compound, symmetry, case, functional, remark, change in net spin moment caused by a single vacancy [μ_B]
Tl₃TaS₄ (thallium tantalum sulfide), #217, V(S)⁰, r²SCAN, -, 0.00
BaBS₃, #14, V(B)⁰, r²SCAN, -, 1
Ti2V2SiC3, P63/mmc, neutral Si vacancy, r²SCAN, -, 0.00
NdBN, #63, V(N)⁰, r²SCAN, 4f moments left out, 0.00
Y2Mo4O15, P21/c, neutral Mo vacancy, r²SCAN, -, 2
K-Au-Cd compound KAuCd₃, #63, V(Cd)⁰, r²SCAN, -, 0.00
Mg₂GeO₄, #227, V(O)⁰, r²SCAN, -, 0.00
defect chalcopyrite Ga₂MgSe₄, -, V(Ga)⁰, r2SCAN+rVV10, -, 1
Cu3Au-type SnPt₃, -, V(Sn)⁰, r²SCAN, -, 0.00
Cu₂HfSe₃ (copper hafnium selenide), #12, V(Hf)⁰, r2SCAN+rVV10, -, 1.94
double perovskite WFeCa₂O₆, -, V(W)⁰, r2SCAN+U, -, 0.00
YZr₅N₆ (yttrium zirconium nitride), #12, V(N)⁰, r²SCAN, -, 0.00
RbHoCdSe₃ (rubidium holmium cadmium selenide), #63, V(Cd)⁰, r2SCAN+rVV10, 4f moments left out, 0.00
Ta-Co-Al compound TaCo₂Al₅, #139, V(Co)⁰, r²SCAN, -, 0.00
Sc₂GeTe, #166, V(Te)⁰, r²SCAN, -, 0.00
ScAl3N4, Cm, neutral N vacancy, r²SCAN, -, 1
CaSnSe₂ (calcium tin selenide), #166, V(Se)⁰, r2SCAN+rVV10, -, 0.00
HgZn3O4, Pmn21, neutral Zn vacancy, r²SCAN, -, 0.00
Bi₃SbS₆, #11, V(S)⁰, r2SCAN+D4, -, 0.00
Ga₄CdAs₄S, #160, V(S)⁰, r²SCAN, -, 0.00
GaO, Pbca, neutral Ga vacancy, r²SCAN, -, 0.00
AgGe₂Te₃, #71, V(Te)⁰, r2SCAN+rVV10, -, 0.00
ternary skutterudite Rh₂Ge₃S₃, #148, V(Rh)⁰, r²SCAN, unsure, 0.00
Li-Pt-Bi compound LiPtBi, #216, V(Pt)⁰, r²SCAN, -, 0.00
Ti₂MnPdSb₂ (titanium manganese palladium antimonide), #160, V(Pd)⁰, r²SCAN, -, 0.11
Sc₂GaTe (scandium gallium telluride), #166, V(Ga)⁰, r2SCAN+rVV10, -, 0.00
Tc-Rh-Al compound TcRhAl₂, #225, V(Al)⁰, r²SCAN, -, 0.00
Ca-Sc-Pd compound CaSc₅Pd₆, #65, V(Sc)⁰, r²SCAN, -, 0.00
Ti₃O₅ (titanium oxide), #63, V(O)⁰, r²SCAN, -, 0.00
Rb₂Pt₃S₄ (rubidium platinum sulfide), #69, V(S)⁰, HSE, -, 0.00
Pb₄SnTe₅ (lead tin telluride), #166, V(Pb)⁰, r2SCAN+rVV10, -, 0.00
Y₂ZnS₄ (yttrium zinc sulfide), #227, V(Zn)⁰, r²SCAN, -, 0.00